With DFT (LDA), we obtain for Cr$_3$N in P6$_3$22 a DOS within ~0.2 eV of E$_F$ of 0.968 states/eV per atom.